Calculated properties

Within r2SCAN meta-GGA, tetragonal YAgSe2 in P-421m is found to have a theoretical largest spacing between adjacent energy levels near the Fermi level of 1.352 eV and a theoretical highest occupied to lowest unoccupied eigenvalue gap of 1.352 eV.
Substitutional iodine on the selenium site in monoclinic ordered GeS1.5Se0.5 in Cm (16.7% I-doped) was studied in HSE06+D3(BJ) (remark: doubtful: it relaxed to a cell whose proportions differ from the given one's by over 8%), where its theoretical largest spacing between adjacent energy levels near the Fermi level equals 1.636 eV, its theoretical highest occupied to lowest unoccupied eigenvalue gap equals 0.493 eV, its net magnetic moment of the simulation cell (spin only) equals 1 μ_B and its largest atomic spin magnetic moment equals 0.122 μ_B.
Experimentally, undoped Ag2CdGeS4 (orthorhombic, Pna2_1, Pna21) has a band gap of 2.32 eV. Within GW (G0W0@HSE06), substitutional gallium on the silver site in wurtz-stannite Ag2CdGeS4 (site fraction 1/8) is found to have a theoretical largest spacing between adjacent energy levels near the Fermi level of 1.982 eV and a theoretical highest occupied to lowest unoccupied eigenvalue gap of 1.982 eV.
I substituting for S (site 3 of 3) in La3AgSnS7 in P63 (1 in 28) was studied in DD-PBE0, where its theoretical largest spacing between adjacent energy levels near the Fermi level equals 1.809 eV, its theoretical highest occupied to lowest unoccupied eigenvalue gap equals 0.731 eV, its net magnetic moment of the simulation cell (spin only) equals 1 μ_B and its largest atomic spin magnetic moment equals 0.182 μ_B.